Simulation summary

formula; space group; system; functional; result
C₆H₆Se₄; P2₁; under 1 GPa; DFT-r2SCAN; theoretical energy band gap 0.9 eV
Zr₃TaIn₂C₂; P3m1; -; r2SCAN+rVV10; density of states within about 0.2 eV of the Fermi energy 0.333 states/eV per atom
SiClF₃; Cmc2₁; under 4 GPa; HSE06+D3; "lattice constant a 6.775 Å; lattice parameter b 9.643 Å; c-axis length 4.586 Å; crystal density 2.672 g/cm^3; mean NN distance 1.647 Å; average distance from the Si site to its 3 nearest neighbors 1.568 Å"
GaAl3AsSb3; P3m1; -; DFT (LDA); density of states within about 0.2 eV of the Fermi energy 0.039 states/eV per atom
Ba₂ZnO₃; Immm; uniaxially strained by +2% along [100], zero transverse strain; DFT-r2SCAN; "strain energy Es 2.264 meV per atom; stress along the uniaxial loading direction (positive for tension) 2.353 GPa"
LiSmS2; R-3m; -; PBEsol+U; "density of states within about 0.2 eV of the Fermi energy 0.988 states/eV per atom; average Fermi velocity 1.370 10⁵ m/s; spin polarisation in the vicinity of the Fermi level 87.99 %; maximum local spin moment 5.249 Bohr magnetons"
Mo2CoPtAl8; R3; -1.5% biaxial strain in the (10-10) plane; vdW-DF-cx; theoretical energy band gap 0.0 eV
NbPtS₃Se; P3m1; -; r2SCAN+rVV10; "C33 34.97 GPa; C44 16.40 GPa; polycrystalline Poisson's ratio ν (Hill average) 0.231"
InSbSSe₂; P3m1; -0.5% [112̄0] uniaxial strain; rev-vdW-DF2; average volume per atom 26 Å3/atom
CoPtCu₅; R3m; -; HSEsol; theoretical energy band gap 0.0 eV
Heusler-type Mn₃Si; -; -; v2-sregTM; magnetization M 0.7 μB per atom
ZnI₂; -; nanosheet; DFT (LDA); me* 0.35 m0